Computed values

Within r2SCAN, the Y-Ni-Ga-Al compound Y3NiGa2Al3 [P-62m] is found to have a Fermi-level DOS projected onto Y 4d orbitals (per eV per Y atom) of 0.42, a Fermi-level DOS projected onto Ni 3d orbitals (per eV per Ni atom) of 0.20, a Fermi-level DOS projected onto Ga 4s orbitals (per eV per Ga atom) of 0.010, a Fermi-level DOS projected onto Ga 4p orbitals (per eV per Ga atom) of 0.13 and a Fermi-level DOS projected onto Al 3p orbitals (per eV per Al atom) of 0.15. Sr2GaSbO6 [P21/c] was studied in r2SCAN, where its hull distance equals 0.0 meV atom⁻¹, its crystal binding energy relative to isolated atoms equals 5.07 eV/atom, its volumetric mass density equals 6.30 g/cm^3 and its SOC-corrected formation energy equals -2.466 eV/atom. In experiments on Sr2GaSbO6 (tetragonal, I4/m), the density is 6.22 g/cm³.